DFT results

pristine W(110) after an uptake of 1.2 H atoms nm⁻², recoil ejection of W from the surface, W given momentum along the outward surface normal, 10 W-W and 1 W-H bonds to the rest of the surface, Δz = 1.10 Å below the highest atom, 0.85 nm² cell, 0 K
functional: DFT-r2SCAN
mean length of its W-W bonds to the surface before the kick: 2.89 Å
bond length d_W–H to the substrate before the impulse: 2.04 Å
initial Bader charge of the W recoil atom: 0.06 e
average QTAIM charge of the H atoms directly bonded to it before the impulse: -0.44 e
average QTAIM charge of the W atoms directly bonded to it before the impulse: 0.02 e